DFT results

| formula | symmetry | system | theory | remark | result |
|---|---|---|---|---|---|
| bronze-phase titanium dioxide | - | neutral titanium vacancy defect (VTi) (6-fold site), periodic cell with 36 atoms | GGA-PBE | doubtful | net spin moment of the cell 4 μB |
| Ga3Al3As5Sb | P3m1 | neutral Al vacancy (site 2 of 3), 36-atom cell | GGA-PBE | doubtful | net spin moment of the cell 0.131 μB; largest spin moment on one atom 0.014 μB |
| chromium trioxide | Ama2 | neutral oxygen vacancy defect (VO) (site 3 of 3), periodic cell with 32 atoms | LDA | - | net spin moment of the cell 2 μB; largest spin moment on one atom 0.785 μB |
| Ga2Al2Se3S | P3m1 | P substituting for Se (site 5 of 6), 1 in 18 | PBE+D3(BJ) | doubtful | net spin moment of the cell 0.124 μB; largest spin moment on one atom 0.026 μB |
| InGa5P5As | P3m1 | titanium-on-gallium substitution (TiGa) (site 4 of 5), Ti doping level: 20% | RPBE | - | net spin moment of the cell 1 μB; largest spin moment on one atom 0.906 μB |
| ordered WS1.5Se0.5 | Pmm2 | antimony-on-tungsten substitution (SbW) (site 1 of 4), Sb doping level: 12.5% | LDA | doubtful | net spin moment of the cell 0.000 μB; largest spin moment on one atom 0.000 μB |
| La5YO9 | Cm | neutral lanthanum vacancy defect (VLa) (site 1 of 5), periodic cell with 45 atoms | r2SCAN+D3(BJ) | - | net spin moment of the cell 3 μB; largest spin moment on one atom 0.760 μB |
| 3C-silicon carbide | - | indium-on-silicon substitution (InSi), 1 out of 27 | GGA-PBEsol | doubtful: the moment doesn't fit the electron count, so bands are partly filled on this k-mesh | net spin moment of the cell 0.778 μB; largest spin moment on one atom 0.061 μB |
| B1 cadmium sulphide | - | antimony-on-sulfur substitution (SbS), 1 out of 16 | GGA-PBE | doubtful: the moment doesn't fit the electron count, so bands are partly filled on this k-mesh | net spin moment of the cell 0.756 μB; largest spin moment on one atom 0.104 μB |
| ordered Cd0.25Mg0.5Zn0.25O | Pm | neutral magnesium vacancy defect (VMg) (site 2 of 2), periodic cell with 32 atoms | GGA-PBEsol | - | net spin moment of the cell 2 μB; largest spin moment on one atom 0.322 μB |
| ScInSiGeO7 | P1 | phosphorus-on-oxygen substitution (PO) (site 2 of 7), 1 out of 21 | LDA | - | net spin moment of the cell 1 μB; largest spin moment on one atom 0.776 μB |
| CoNiB2 | Amm2 | neutral cobalt vacancy defect (VCo), periodic cell with 24 atoms | GGA-PBE | doubtful | net spin moment of the cell 0.366 μB; largest spin moment on one atom 0.200 μB |
| ordered Ge2.5Si0.5N4 | Pm | neutral germanium vacancy defect (VGe) (site 4 of 5), periodic cell with 28 atoms | GGA-PBEsol | - | net spin moment of the cell 4 μB |
| calcite-type manganese carbonate | - | iron-on-manganese substitution (FeMn), 1 out of 8 | GGA-PBE | - | net spin moment of the cell 1 μB; largest spin moment on one atom 4.495 μB |
| stannite Cu2HgSnS4 | - | bismuth-on-tin substitution (BiSn), 1 out of 4 | revPBE+D3(BJ) | doubtful | net spin moment of the cell 0.071 μB; largest spin moment on one atom 0.006 μB |
| KLaTi2O6 | Amm2 | phosphorus-on-oxygen substitution (PO) (site 1 of 3), P doping level: 8.33% | RPBE | - | net spin moment of the cell 0.949 μB; largest spin moment on one atom 0.269 μB |